At the PBEsol level, Cu₃Se₂ in R32, #155 shows a bulk modulus B of 85 GPa.